Calculated properties

vdW-DF2 gives Pb<sub>2</sub>Cd<sub>3</sub>SeTe<sub>4</sub> (I4mm) a N(E) within ~0.2 eV of E<sub>F</sub> of 0.267 states/eV per atom.

HSE06+D3(BJ) predicts that VSn<sub>2</sub>S<sub>6</sub> (C2/m) has a net magnetization of 0.1 Bohr magnetons per atom.

GGA-PBEsol predicts that Au<sub>6</sub>Ga (R-3) (at 5 GPa) has a cell volume per atom of 17 Å³/atom.

r²SCAN predicts that NaLiSn4Cl10 (I422) (at 6 GPa) has a cell parameter a of 7.393 Å, a lattice parameter c of 12.68 Å, a ρ of 4.118 g/cc, an average nearest-neighbour interatomic distance of 2.689 Å, a minimum distance from Li to its nearest neighbors of 2.898 Å and a first-shell Li bond distance (max.) of 2.898 Å.

GW (G0W0@LDA) gives SrSnTeO<sub>6</sub> (P312) a calculated direct gap E<sub>g</sub>,dir of 5.185 eV.

GGA-PBEsol predicts that Cu3Au-type PuPd<sub>3</sub> (remark: not the ground state; doubtful) has a formation enthalpy of -0.6 eV per atom.

WC gives MgNb<sub>2</sub>C (R3m) a N(E) within ~0.2 eV of E<sub>F</sub> of 0.561 states/eV per atom and a mean Fermi speed of 2.544 10⁵ m/s.

r²SCAN gives MgZn7O8 (Cm) (-1.6% biaxial strain in the (100) plane) a cell volume per atom of 12 Å³/atom.

r²SCAN predicts that Mn<sub>6</sub>CN<sub>2</sub> (P-31m) (at 15 GPa) has a net magnetization of 1.6 Bohr magnetons per atom.

rev-vdW-DF2 gives Sb<sub>2</sub>Sc<sub>2</sub>Se<sub>3</sub>Te<sub>3</sub> (R3m) (remark: doubtful: the gap is so narrow that the bands may be inverted) an electron band mass of 0.66 m_e.

SCAN predicts that VMo<sub>2</sub>S<sub>4</sub> (C2/m) (remark: doubtful: it includes the strain energy of another functional's geometry) has a formation enthalpy of -0.9 eV per atom.

GGA-PBEsol gives CdZrN<sub>2</sub> (I4<sub>1</sub>/amd) (fixed MgZrN<sub>2</sub> cell) (remark: doubtful: the gap is so narrow that the bands may be inverted) a m<sub>h</sub>* (harmonic average over directions) of 0.486 m_e.